Calculated properties

At the PBEsol level, Cs2InBiI6 [R3, #146] (strained +0.75% in shear between [1-100] and [0001]) (remark: doubtful: the result may have an error that comes from the set-up or the analysis) shows an electron effective mass m* of 0.12 m_0.